amorphous InGaZnO<sub>4</sub> surface with an OH density of 6.9 nm⁻², reaction O-H* + HfCl4 → O-HfCl3* + HCl at a full inhibitor layer of aniline (bound by aniline + OH* → C6H6N* + H2O; 4.3 per nm²), less one molecule per cell,, 1.16 nm² supercell, gas pressure 10 Pa / transition-state theory on r2SCAN+rVV10 (remark: not checked against measurements; from a constrained structure, not a true saddle; one patch of a glass that a learned potential made; the slab has a lower form; with estimated vibrations) / log10 of the net rate per site in s⁻¹, ignoring competing reactions (150 °C): 1.3 / log10 of the net rate per site in s⁻¹, ignoring competing reactions (250 °C): 1.0 / log10 of the net rate per site in s⁻¹, ignoring competing reactions (350 °C): 0.5